Computed values

Task: estimate the HSE06 hybrid DFT result for Tl2CdSiTe4 (I-42m, tetragonal).
Answer: ΔE_f -0.36 eV atom⁻¹

Q: What does r2SCAN meta-GGA give for ZnGaGeN3 (P21)?
A: The ΔE_f is -0.42 eV atom⁻¹.

Q: What does DFT (PBEsol) give for BaAg3AlSi (P-6m2, hexagonal)?
A: The ΔE_f is -0.16 eV atom⁻¹.

Task: estimate the r2SCAN meta-GGA result for CaMgMn2O4 (Pc, monoclinic).
Answer: ΔE_f -2.42 eV atom⁻¹

Task: estimate the DFT (PBEsol) result for Sc3ZnB5 (Cmcm, orthorhombic).
Answer: ΔE_f -0.76 eV atom⁻¹

Q: What does r2SCAN meta-GGA give for Fe2CoCuBe4 (P4/mmm, tetragonal)?
A: The ΔE_f is -0.12 eV atom⁻¹.

Task: estimate the r2SCAN+U result for Pt2TiO6 (Pbcn, orthorhombic).
Answer: ΔE_f -1.56 eV atom⁻¹

Task: estimate the DFT (PBEsol) result for Ti6ReN4 (I4/mmm, tetragonal).
Answer: ΔE_f -1.52 eV atom⁻¹

Task: estimate the r2SCAN+rVV10 result for PdPtSe2 (Pmmm, orthorhombic).
Answer: ΔE_f -0.33 eV atom⁻¹

Q: What does r2SCAN+rVV10 give for Pd5CuZnH3 (I4mm, tetragonal)?
A: The ΔE_f is -0.21 eV atom⁻¹.

Task: estimate the r2SCAN+U result for CuPtO2 (Pmna).
Answer: ΔE_f -0.74 eV atom⁻¹

Task: estimate the r2SCAN meta-GGA result for Au3InO6 (R-3m, rhombohedral).
Answer: ΔE_f -0.55 eV atom⁻¹

In experiments on Rh2O3 (phase not stated), the formation enthalpy is -91.5 kcal/mol (298 K).
Task: estimate the r2SCAN meta-GGA result for rhodium(III) oxide (Ia-3, cubic).
Answer: ΔE_f -0.77 eV atom⁻¹

Task: estimate the r2SCAN meta-GGA result for YIn4O6 (I4/mmm, tetragonal).
Answer: ΔE_f -1.95 eV atom⁻¹

Q: What does r2SCAN meta-GGA give for ordered Hg0.25Cd0.25Zn0.5S (I-42m, tetragonal)?
A: The ΔE_f is -0.73 eV atom⁻¹.

Q: What does DFT (PBEsol) give for Zr2Sn (P6_3/mmc, hexagonal)?
A: The ΔE_f is -0.55 eV atom⁻¹.

Q: What does r2SCAN meta-GGA give for AgAlGeSe4 (I-4, tetragonal)?
A: The ΔE_f is -0.56 eV atom⁻¹.

Q: What does r2SCAN meta-GGA give for Ba3GaN3 (P2_1/c, monoclinic)?
A: The ΔE_f is -0.64 eV atom⁻¹.

Q: What does r2SCAN meta-GGA give for Ac3Cu3Bi4 (I-43d, cubic)?
A: The ΔE_f is -0.73 eV atom⁻¹.

Q: What does r2SCAN+rVV10 give for RbLi2I2Br (Pmn2_1, orthorhombic)?
A: The ΔE_f is -1.56 eV atom⁻¹.

Q: What does HSE06 hybrid DFT give for CsNb3O8 (P2_1/m, monoclinic)?
A: The ΔE_f is -2.67 eV atom⁻¹.

Q: What does r2SCAN+rVV10 give for Cu2ZnGe5P8 (P-4)?
A: The ΔE_f is -0.16 eV atom⁻¹.

Task: estimate the r2SCAN+rVV10 result for Na4SnGeBr2Cl6 (Cm).
Answer: ΔE_f -1.57 eV atom⁻¹

Task: estimate the r2SCAN meta-GGA result for Cu(CO)(BF4) (R3m).
Answer: ΔE_f -2.05 eV atom⁻¹